First-principles data

HSE06 on r2SCAN+rVV10 geometries predicts that Sc-doped rocksalt GaN with 25% of the cation sites substituted (zero external stress, random alloy modelled by one Ga₃₆Sc₁₂N₄₈ SQS) (remark: not checked against measurements) has a ΔEv relative to wurtzite (anion alignment) of 0.47 eV and a ΔCBM vs. wurtzite, anion alignment of -0.17 eV.
HSE06 on r2SCAN+rVV10 geometries gives zinc blende GaN with Mg on 8.33% of the cation sites and Nb on 4.17% of the cation sites (stress-free, one quasi-random Ga42Mg4Nb2N48 cell) (remark: not checked against measurements) a ΔEv relative to wurtzite (anion alignment) of 0.37 eV and a ΔCBM vs. wurtzite, anion alignment of -0.27 eV.
HSE06 on r2SCAN+rVV10 geometries predicts that rock-salt AlN co-doped with 25 at.% Mg and 25 at.% Si (cation basis) (zero external stress, random alloy modelled by one Al₂₄Mg₁₂Si₁₂N₄₈ SQS) (remark: not checked against measurements) has a ΔEv relative to wurtzite (anion alignment) of -0.20 eV and a ΔCBM vs. wurtzite, anion alignment of 0.58 eV.
HSE06 on r2SCAN+rVV10 geometries predicts that cation-deficient rocksalt Al₀.₆₇Sc₀.₃₃N with 12.5% Ti and 4.17% compensating vacancies on the cation sublattice (zero external stress, random alloy modelled by one Al₂₄Sc₁₆Ti₆N₄₈ SQS) (remark: not checked against measurements) has a ΔEv relative to wurtzite (anion alignment) of 0.43 eV and a ΔCBM vs. wurtzite, anion alignment of -1.65 eV.
HSE06 on r2SCAN+rVV10 geometries gives planar-constrained hexagonal h-AlN with 16.7% of the cations replaced by La (zero external stress, random alloy modelled by one Al₄₀La₈N₄₈ SQS) (remark: not checked against measurements) a ΔEv relative to wurtzite (anion alignment) of 0.57 eV and a ΔCBM vs. wurtzite, anion alignment of -0.19 eV.
HSE06 on r2SCAN+rVV10 geometries gives planar-constrained hexagonal h-AlN with 50% of the cations replaced by Sc (zero external stress, random alloy modelled by one Al₂₄Sc₂₄N₄₈ SQS) (remark: not checked against measurements) a ΔEv relative to wurtzite (anion alignment) of 0.91 eV and a ΔCBM vs. wurtzite, anion alignment of -0.49 eV.
HSE06 on r2SCAN+rVV10 geometries predicts that layered hexagonal AlN (layers constrained to be planar) with 16.7% of all cations replaced by In, exclusively in alternate basal planes (σ = 0, Al₄₀In₈N₄₈ supercell) (remark: not checked against measurements) has a ΔEv relative to wurtzite (anion alignment) of 0.82 eV and a ΔCBM vs. wurtzite, anion alignment of 0.34 eV.
HSE06 on r2SCAN+rVV10 geometries predicts that Zn-doped zincblende Al₀.₆₇Sc₀.₃₃N (12.5% cation substitution) with charge-compensating vacancies on 4.17% of the N sites (zero external stress, random alloy modelled by one Al₂₆Sc₁₆Zn₆N₄₆ SQS) (remark: not checked against measurements) has a ΔEv relative to wurtzite (anion alignment) of -0.20 eV and a ΔCBM vs. wurtzite, anion alignment of -0.79 eV.
HSE06 on r2SCAN+rVV10 geometries predicts that layered hexagonal AlN (layers constrained to be planar) with 8.33% of all cations replaced by B, exclusively in alternate basal planes (σ = 0, Al₄₄B₄N₄₈ supercell) (remark: not checked against measurements) has a ΔEv relative to wurtzite (anion alignment) of 1.10 eV and a ΔCBM vs. wurtzite, anion alignment of 0.18 eV.
HSE06 on r2SCAN+rVV10 geometries gives cubic zinc-blende (F-43m) GaN with 12.5% O on the anion sublattice and compensating cation vacancies on 4.17% of cation sites (σ = 0, Ga₄₆N₄₂O₆ supercell) (remark: not checked against measurements) a ΔEv relative to wurtzite (anion alignment) of -0.01 eV and a ΔCBM vs. wurtzite, anion alignment of -0.22 eV.
HSE06 on r2SCAN+rVV10 geometries gives ZB ZnO containing 8.33% beryllium (cation basis) (zero external stress, random alloy modelled by one Zn₄₄Be₄O₄₈ SQS) (remark: not checked against measurements) a ΔEv relative to wurtzite (anion alignment) of 0.00 eV and a ΔCBM vs. wurtzite, anion alignment of -0.11 eV.
HSE06 on r2SCAN+rVV10 geometries gives rock salt GaN with Dy on 33.3% of the cation sites (stress-free, one quasi-random Ga32Dy16N48 cell) (remark: not checked against measurements; 4f levels left out) a ΔEv relative to wurtzite (anion alignment) of 0.58 eV and a ΔCBM vs. wurtzite, anion alignment of -0.13 eV.
HSE06 on r2SCAN+rVV10 geometries gives rock-salt AlN co-doped with 8.33 at.% Zn and 8.33 at.% Ti (cation basis) (zero external stress, random alloy modelled by one Al₄₀Zn₄Ti₄N₄₈ SQS) (remark: not checked against measurements) a ΔEv relative to wurtzite (anion alignment) of 0.30 eV and a ΔCBM vs. wurtzite, anion alignment of -0.23 eV.
HSE06 on r2SCAN+rVV10 geometries gives rock-salt GaN co-doped with 8.33 at.% Zn and 8.33 at.% Hf (cation basis) (zero external stress, random alloy modelled by one Ga₄₀Zn₄Hf₄N₄₈ SQS) (remark: not checked against measurements) a ΔEv relative to wurtzite (anion alignment) of 0.03 eV and a ΔCBM vs. wurtzite, anion alignment of -0.74 eV.
HSE06 on r2SCAN+rVV10 geometries predicts that rock salt AlN with Hf on 12.5% of the cation sites and compensating vacancies on 4.17% of the cation sites (stress-free, one quasi-random Al40Hf6N48 cell) (remark: not checked against measurements) has a ΔEv relative to wurtzite (anion alignment) of 0.12 eV and a ΔCBM vs. wurtzite, anion alignment of -0.43 eV.
HSE06 on r2SCAN+rVV10 geometries predicts that planar-constrained hexagonal h-Al₀.₇₅Sc₀.₂₅N with 4.17% of the cations replaced by Lu (zero external stress, random alloy modelled by one Al₃₄Sc₁₂Lu₂N₄₈ SQS) (remark: not checked against measurements) has a ΔEv relative to wurtzite (anion alignment) of 1.38 eV and a ΔCBM vs. wurtzite, anion alignment of -0.44 eV.
HSE06 on r2SCAN+rVV10 geometries gives ZB ZnO containing 41.7% magnesium (cation basis) (zero external stress, random alloy modelled by one Zn₂₈Mg₂₀O₄₈ SQS) (remark: not checked against measurements) a ΔEv relative to wurtzite (anion alignment) of -0.01 eV and a ΔCBM vs. wurtzite, anion alignment of -0.11 eV.
HSE06 on r2SCAN+rVV10 geometries gives Lu-doped rocksalt AlN with 4.17% of the cation sites substituted (zero external stress, random alloy modelled by one Al₄₆Lu₂N₄₈ SQS) (remark: not checked against measurements) a ΔEv relative to wurtzite (anion alignment) of 0.97 eV and a ΔCBM vs. wurtzite, anion alignment of 0.90 eV.
HSE06 on r2SCAN+rVV10 geometries gives layered hexagonal (held flat) Al0.67Sc0.33N with Be on 18.8% of the cation sites and compensating vacancies on 6.25% of the N sites (stress-free, one quasi-random Al23Sc16Be9N45 cell) (remark: not checked against measurements) a ΔEv relative to wurtzite (anion alignment) of 0.65 eV and a ΔCBM vs. wurtzite, anion alignment of 0.26 eV.
HSE06 on r2SCAN+rVV10 geometries gives rock salt Al0.67Sc0.33N with compensating vacancies on 2.08% of the cation sites and compensating vacancies on 2.08% of the N sites (zero external stress, random alloy modelled by one Al₃₁Sc₁₆N₄₇ SQS) (remark: not checked against measurements) a ΔEv relative to wurtzite (anion alignment) of 0.35 eV and a ΔCBM vs. wurtzite, anion alignment of 0.60 eV.
HSE06 on r2SCAN+rVV10 geometries gives ZB GaN containing 41.7% scandium (cation basis) (zero external stress, random alloy modelled by one Ga₂₈Sc₂₀N₄₈ SQS) (remark: not checked against measurements) a ΔEv relative to wurtzite (anion alignment) of -0.20 eV and a ΔCBM vs. wurtzite, anion alignment of -0.14 eV.
HSE06 on r2SCAN+rVV10 geometries predicts that rock salt AlN with Ca on 16.7% of the cation sites and Si on 16.7% of the cation sites (stress-free, one quasi-random Al32Ca8Si8N48 cell) (remark: not checked against measurements) has a ΔEv relative to wurtzite (anion alignment) of -0.05 eV and a ΔCBM vs. wurtzite, anion alignment of 0.31 eV.
HSE06 on r2SCAN+rVV10 geometries gives (Mg, O)-codoped zb-Al₀.₇₅Sc₀.₂₅N (Mg on 4.17% of cation sites, O on 4.17% of anion sites) (zero external stress, random alloy modelled by one Al₃₄Sc₁₂Mg₂N₄₆O₂ SQS) (remark: not checked against measurements) a ΔEv relative to wurtzite (anion alignment) of -0.22 eV and a ΔCBM vs. wurtzite, anion alignment of -0.80 eV.
HSE06 on r2SCAN+rVV10 geometries predicts that cation-deficient rocksalt AlN with 6.25% Si and 2.08% compensating vacancies on the cation sublattice (zero external stress, random alloy modelled by one Al₄₄Si₃N₄₈ SQS) (remark: not checked against measurements) has a ΔEv relative to wurtzite (anion alignment) of -0.70 eV and a ΔCBM vs. wurtzite, anion alignment of 0.77 eV.
HSE06 on r2SCAN+rVV10 geometries gives B-doped rocksalt AlN with 16.7% of the cation sites substituted (zero external stress, random alloy modelled by one Al₄₀B₈N₄₈ SQS) (remark: not checked against measurements) a ΔEv relative to wurtzite (anion alignment) of 0.59 eV and a ΔCBM vs. wurtzite, anion alignment of -0.77 eV.
HSE06 on r2SCAN+rVV10 geometries gives layered hexagonal GaN, held flat, with Ge substituted on 12.5% of cation sites and 4.17% of cation sites left vacant for charge compensation (zero external stress, random alloy modelled by one Ga₄₀Ge₆N₄₈ SQS) (remark: not checked against measurements) a ΔEv relative to wurtzite (anion alignment) of -0.45 eV and a ΔCBM vs. wurtzite, anion alignment of -0.11 eV.
HSE06 on r2SCAN+rVV10 geometries predicts that AlN:Mg,Hf (12.5 and 12.5 cat%, respectively), layered hexagonal structure with the layers fixed flat (zero external stress, random alloy modelled by one Al₃₆Mg₆Hf₆N₄₈ SQS) (remark: not checked against measurements) has a ΔEv relative to wurtzite (anion alignment) of 0.45 eV and a ΔCBM vs. wurtzite, anion alignment of 0.15 eV.
HSE06 on r2SCAN+rVV10 geometries predicts that planar-constrained hexagonal h-AlN with 50% of the cations replaced by Cr (zero external stress, random alloy modelled by one Al₂₄Cr₂₄N₄₈ SQS) (remark: not checked against measurements; an electronic state is unsure) has a ΔEv relative to wurtzite (anion alignment) of -0.58 eV and a ΔCBM vs. wurtzite, anion alignment of -0.01 eV.
HSE06 on r2SCAN+rVV10 geometries gives zinc blende Al0.67Sc0.33N with Ca on 12.5% of the cation sites and compensating vacancies on 4.17% of the N sites (stress-free, one quasi-random Al26Sc16Ca6N46 cell) (remark: not checked against measurements) a ΔEv relative to wurtzite (anion alignment) of -0.16 eV and a ΔCBM vs. wurtzite, anion alignment of -0.31 eV.
HSE06 on r2SCAN+rVV10 geometries predicts that AlN:Ca,Ta (16.7 and 8.33 cat%, respectively), layered hexagonal structure with the layers fixed flat (zero external stress, random alloy modelled by one Al₃₆Ca₈Ta₄N₄₈ SQS) (remark: not checked against measurements) has a ΔEv relative to wurtzite (anion alignment) of 0.29 eV and a ΔCBM vs. wurtzite, anion alignment of -0.49 eV.
HSE06 on r2SCAN+rVV10 geometries gives Sc-doped rocksalt AlN with 25% of the cation sites substituted (zero external stress, random alloy modelled by one Al₃₆Sc₁₂N₄₈ SQS) (remark: not checked against measurements) a ΔEv relative to wurtzite (anion alignment) of 1.10 eV and a ΔCBM vs. wurtzite, anion alignment of -0.68 eV.
HSE06 on r2SCAN+rVV10 geometries predicts that planar-constrained hexagonal h-Al₀.₆₇Sc₀.₃₃N with 8.33% of the cations replaced by Gd (zero external stress, random alloy modelled by one Al₂₈Sc₁₆Gd₄N₄₈ SQS) (remark: not checked against measurements; 4f levels left out) has a ΔEv relative to wurtzite (anion alignment) of 1.17 eV and a ΔCBM vs. wurtzite, anion alignment of -0.80 eV.